Compound	Case	Functional	Result
Rh(cyclo[CCHCHCHCH])(C2H4)2 adsorbed on Si-terminated MnP-type RhSi(011) (axes b < a < c)	-	rev-vdW-DF2	shortest interfacial Rh–Si bond, adsorbate Rh to surface Si 2.35 Å; shortest bond from adsorbate Rh to surface Rh 2.79 Å; shortest interfacial C–Rh bond, adsorbate C to surface Rh 2.27 Å; shortest interfacial C–Si bond, adsorbate C to surface Si 2.04 Å; longest rhodium-carbon bond length in the adsorbate 2.27 Å; maximum C-C bond length within the adsorbate 1.50 Å
Rh adatom on Si/Rh(111) at a precoverage of 15.9 Si per nm²	1.01 nm² cell	rev-vdW-DF2	shortest interfacial Rh–Si bond, adsorbate Rh to surface Si 2.25 Å